- Hf2TiSnC4 (P3m1): DFT-r2SCAN (remark: doubtful: two programs disagree under PBEsol) hole effective mass (harmonic mean over directions) 1.478 m0
- hafnium germanate (I-4m2): LMBJ hole effective mass (harmonic mean over directions) 3.760 m0